Compound  Space group  Case  Theory  Shortest Mg–S bond length, q = +2 [Å]
cubic ordered ZnSe0.25S0.75  P-43m  Mg interstitial (Mg_i), atomically ordered alloy  DD-RSH-CAM  2.61